DFT results

According to PBEsol+D3(BJ), the Cd2AsBr (11-20) surface (P3m1, trigonal) (8.9 Å film) has a calculated smallest direct gap of 0.822 eV.
According to DFT (PBEsol), the D019 WCo3 (0001) surface (P63/mmc, hexagonal) (6.1 Å film) has a surface energy of 3.17 J/m2.
At the SevenNet-0 (machine-learned potential) level, the barium titanium oxide Ba3TiO5 (I4/mcm, tetragonal) shows a volume of 18.4 Å³/atom.
At the DFT (PBEsol) level, a (10-11) slab of tantalum niobium carbide Ta2NbC3 (P-62m, hexagonal) (7.5 Å film) shows a density of states within about 0.2 eV of the Fermi level of 0.351 states/eV per atom.